Q: What does PBEsol give for an fcc Cu bicrystal with substitutional Mn at its Σ5 (210)[001] symmetric tilt boundary (GB area per Mn atom 0.14 nm², pulled perpendicular to the GB at 0 K with Poisson contraction suppressed, GBs spaced 12 Å apart in a 30-site bicrystal of minimum transverse size 3.6 Å) (remark: not checked against measurements; too small to tell from the scatter between runs)?
A: The theoretical tensile strength change compared with the solute-free boundary is -3.9 %.

Q: What does r2SCAN on HSE06 geometries give for the F$_\text{O}$–F$_\text{O}$ pair in HfZrO$_4$ [Pc] (polar orthorhombic phase, Hf and Zr in alternate (001) planes, charge -1, spin 1/2, on the O site with 1 Hf and 2 Zr at a mean 2.11 Å and the O site with 1 Hf and 2 Zr at a mean 2.11 Å, about C1 symmetry, nucleus: Zr with 6 O at 2.09 to 2.55 Å and 1 F at 2.14 Å, 3.31 Å from the atom with the most spin) (remark: this charge is never the stable one)?
A: The atomic spin population (Voronoi partitioning) is 0.179 electrons.

Task: estimate the RPBE at r2SCAN's lattice result for the B$_\text{Ga}$–As$_\text{N}$ pair in α-GaN (charge +1, Cs symmetry, local vibrational mode: the highest of 7).
Answer: harmonic wavenumber ν̃ 830 cm⁻¹

Q: What does r2SCAN give for NbSi$_2$ [P6$_2$22] (C40 phase, under uniaxial tensile stress along [0001])?
A: The dilatation at 1% applied strain in tension is 0.6 %, the dilatation at 2.5% applied strain in tension is 1.5 %, the dilatation at 5% applied strain in tension is 3.1 %, the dilatation at 7.5% applied strain in tension is 4.6 %, the dilatation at 10% applied strain in tension is 6.2 % and the dilatation at 12.5% applied strain in tension is 8.0 %.

Task: estimate the rev-vdW-DF2 result for NH on Ir(100) (in-plane cell area 1.19 nm²).
Answer: eΦ at an adsorbate coverage of 6.7 per nm² 3.34 eV, mean net charge per adsorbate from Bader analysis, coverage 6.7 per nm² -0.60 e, eΦ at an adsorbate coverage of 8.4 per nm² 4.59 eV, mean net charge per adsorbate from Bader analysis, coverage 8.4 per nm² -0.52 e, eΦ at an adsorbate coverage of 10.1 per nm² 4.25 eV and mean net charge per adsorbate from Bader analysis, coverage 10.1 per nm² -0.53 e

Task: estimate the BEEF-vdW on rev-vdW-DF2 geometries result for an ordered monolayer of the carboxylic acid C7HF5O2 (R-COOH → RCOO* + ½ H2, R = pentafluorophenyl) on adsorbate-free Pt(111) surface (remark: not checked against measurements; a small difference, which magnifies errors).
Answer: incremental reaction energy per added molecule (3.00 → 3.75 nm⁻², negative if exothermic) -1.5 eV and incremental reaction energy per added molecule (3.75 → 4.28 nm⁻², negative if exothermic) 0.1 eV

Task: estimate the r2SCAN result for Ge (Fd-3m) with Zn on 3.12% of the Ge sites (1.4×10²¹ cm⁻³) (periodic array of neutral dopants, at the undoped r2SCAN lattice, conduction band edge taken at L) (remark: the same calculation in HSE06 missed its lab check).
Answer: relative spin-orbit correction to the hole conductivity mass (host bands held rigid, equal hole density) 7 %

Q: What does RPBE give for Al4 cluster adsorbed on clean RuO$_2$(110) (lowest-lying isomer found, unreacted with the support) (remark: the same calculation in r2SCAN+rVV10 missed its lab check; a larger cell may hold a lower, longer shape; rests on an intact structure that is metastable against reacting with the surface; the slab's magnetism may be an artefact)?
A: The E$_b$ = [n E$_{adatom}$/slab − E$_{cluster}$/slab − (n − 1) E$_{slab}$]/n is 0.06 eV, the E_(N−1) + E$_1$ − E$_N$ (adsorbed clusters and isolated adatom) is 0.25 eV, the formation energy per atom relative to the bulk metal is -0.82 eV, the cohesive energy per atom of the adsorbed cluster, including its bonding to the surface, vs. free atoms (positive = bound) is 3.97 eV and the dissociation energy into adsorbed 2-atom and 2-atom clusters is -1.24 eV.

Q: What does binary-encounter-Bethe (BEB) theory on G0W0 levels//ωB97X-D3(BJ) give for gaseous SeCl (name: selenium monochloride) (remark: not checked against measurements)?
A: The electron ionization (EI) cross-section peak energy is 62 eV.

Q: What does HSE06 give for the Mg$_\text{Al}$–Hf$_\text{Al}$ pair in w-AlN (charge -1, spin 1/2, about Cs symmetry, nucleus: N with 4 Al at 1.87 to 1.90 Å, 3.55 Å from the atom with the most spin)?
A: The isotropic part of the nitrogen-14 hyperfine tensor is 25.6 MHz, the ¹⁴N anisotropic hyperfine constant b (A∥ = a + 2b) is 1.55 MHz, the atomic spin population (Voronoi partitioning) is 0.046 electrons, the s-orbital spin population in the atom's PAW sphere is 0.008 electrons and the atomic p spin population ρ$_p$ (PAW sphere) is 0.019 electrons.

Task: estimate the PBEsol ΔSCF on r2SCAN+rVV10 geometries result for a surface Mo atom (bonded to 10 Mo, and to C and Hf of the adsorbate; 0.1 Å above the adsorbate-free surface's top heavy atom) beside intact adsorbed Hf(MeCp)2Me(OMe) on bare Mo(110) slab (surface coverage 0.65 nm⁻²) (remark: its lab check passed, but had no case like this; partly dissociated, with a bond stretched by over 18%; at best metastable, as a reacted form is lower).
Answer: Mo 3d5/2 BE (vs. E$_F$, one-point calibration to experiment) 227.70 eV and molybdenum 3d5/2 core-electron binding energy shift (ΔCEBE) from the same level in the substrate -0.19 eV

Q: What does r2SCAN on r2SCAN+rVV10 geometries give for the reaction Si-O + HBr → Si-Br + H-O of one molecule with one Si-O bond in non-crystalline MgSiO$_3$ (minimum over the sampled bonds of this type) (remark: the same calculation in r2SCAN+rVV10 missed its lab check on reaction energies; a learned potential made the glass; the search is unsure in glasses with a metal; the attacked bond doesn't fully break)?
A: The energy of the product minus that of the free molecule plus the empty glass is 0.85 eV.

Q: What does HISS give for interstitial O$_2$ in amorphous In-Ga-O (In:Ga = 3:1) (mean over sites next to voids) (remark: a learned potential made the glass; not checked against measurements, and a related check on crystals missed)?
A: The effective electron–electron correlation energy U is 0.44 eV.

Q: What does RPBE give for a lone S ad-atom on Hf(0001) (remark: not checked against measurements; the program warned about an electronic state; the slab's magnetism may be an artefact)?
A: The energy of adsorption from the free atom (negative for stable adsorption) is -6.273 eV.

Task: estimate the r2SCAN+rVV10 result for barium-doped HfO$_2$, monoclinic P21/c polymorph, 6.25% cation-site substitution, 3.12% of O sites vacant as compensation (ε$_{xx}$ = ε$_{yy}$ = -2% referred to the polar phase's (111) plane, this phase's own lowest-energy orientation, one SQS realization, Hf$_{30}$Ba$_2$O$_{62}$) (remark: the monoclinic phase is strongly distorted).
Answer: crystal density 9.937 g/cc and effective infrared-active mode frequency 303 cm⁻¹

Q: What does rev-vdW-DF2 give for SiH2Cl2 adsorbed on Si-terminated Mo3Si(110) precovered with 17.0 O per nm² (1.35 nm² cell) (remark: the surface itself rearranges; the layer rearranges into a lower form than its reference; it may split as it lands; the search may have missed a lower arrangement of the layer; may include a further rebuilding of the surface)?
A: The adsorbate net charge from Bader charge analysis is 0.08 e, the work-function difference between the surface with and without the adsorbate is -0.28 eV and the wavenumber of the stiffest harmonic adsorbate mode is 2246 cm⁻¹.

Task: estimate the HSE06 result for N_O near the a-SiO$_2$/a-InGaZnO$_4$ interface (3.0 Å into the a-InGaZnO$_4$ from interface 1) (remark: one site in one model; shallow levels aren't counted; includes a wider rearrangement of the stack; its depth differs with its charge).
Answer: q(E$_F$ = E$_{VBM}$), a-InGaZnO$_4$ 7 e and stable charge q with the Fermi energy at the amorphous InGaZnO$_4$ conduction-band edge -1 e

Task: estimate the PBEsol on rescaled r2SCAN geometries result for an excess argon atom in a-Ti$_{35}$Si$_{22}$N$_{43}$ (not ZPE-corrected, mean across cells) (remark: not checked against measurements; a most stable site has a host atom moved to another place, and a lower one may have been missed; a learned potential made the glass).
Answer: E$_s$ at the lowest-energy site per atom, relative to gas-phase Ar 1.87 eV

Q: What does optB88-vdW//rev-vdW-DF2 give for the reaction Zr(CH3O)(MeCp)* → Zr(MeCp)* + CH3O* on Si-terminated ZrSi2(021) (axes c < a < b) (remark: the same calculation in rev-vdW-DF2 missed its lab check)?
A: The transition-state energy relative to the adsorbed reactant is 0.69 eV.

Q: What does r2SCAN give for an H atom (neighbours Ga at 1.65 Å (which has 3 O), In at 2.07 Å (5 O); nearest O at 2.63 and 2.67 Å) at an O vacancy holding one H (charge +1; as H on metal; the missing O was bonded to 1 In, 2 Ga and 1 Zn; nearest metals Ga at 1.8 Å, Zn at 2.2 Å, In at 2.4 Å, Ga at 3.1 Å and Zn at 3.5 Å) in amorphous In-Ga-Zn-O (In:Ga:Zn = 2:3:1) (remark: such values missed their lab check, which had only other elements; a learned potential made the glass; includes a lasting rearrangement of the glass)?
A: The ²H NMR quadrupolar coupling parameter C_Q is 0.076 MHz and the electric field gradient asymmetry parameter is 0.05.

Task: estimate the LAK ΔSCF on r2SCAN geometries result for a Zn atom (with a share of the trapped electrons; neighbours O at 1.91, 1.93 and 2.45 Å; nearest metal Ga at 2.39 Å; 2.9 Å from the defect) at interstitial H (charge -1; as a hydroxyl; nearest metals Ga at 2.5 Å, Zn at 2.6 Å, Ga at 2.7 Å, Zn at 2.7 Å and Zn at 2.9 Å) in amorphous Ga-Zn oxide (Ga:Zn = 2:1) (remark: not checked against measurements; a learned potential made the glass; metals trap two of the electrons; includes a lasting rearrangement of the glass; without the cell's charged background, about 0.2 eV higher per unit of positive charge).
Answer: Zn 2p XPS binding energy shift vs. the mean over Zn atoms in the defect-free film -0.31 eV

Q: What does HISS give for interstitial H near the Si$_3$N$_4$/Si(111) interface (distance 3.1 Å into a-Si$_3$N$_4$ from interface 2, bonding: 2 Si (charge +1), 1 Si (charge -1), E$_F$ = VBM of Si, referenced to H$_2$ molecules) (remark: one site in one model; includes a wider rearrangement of the stack; not converged with the cell's size; not checked against measurements)?
A: The formation energy (q = +1) is -2.97 eV.

Q: What does HSE06 give for the point defect Pt$_\text{In}$ in cubic InP [F$\bar{4}$3m] (N↑ − N↓ equivalent to 2 μB at q = +1 and 3 μB at q = 0) (remark: the spin is unsure)?
A: The trap level E$_t$ − E$_v$ (+/0) is 0.29 eV and the trap depth E$_c$ − E$_t$ (+/0) is 1.06 eV.

Task: estimate the r2SCAN with a full core hole result for an O atom (of a hydroxyl; neighbours Ga at 1.88 Å (which has 4 O), Zn at 2.17 Å (4 O); H at 0.972 Å; 0.97 Å from the defect) at interstitial H (charge +1; as a hydroxyl; nearest metals Ga at 2.4 Å, Zn at 2.7 Å, Zn at 2.9 Å, Zn at 2.9 Å and Ga at 3.1 Å) in reduced-density amorphous InGaZnO$_4$ (ρ = 5.24 g cm⁻³) (remark: such values missed their lab check; a learned potential made the glass).
Answer: defect-induced shift of the same atom's O K-edge onset 1.53 eV and O K-edge absorption centroid shift relative to the same atom without the defect 0.48 eV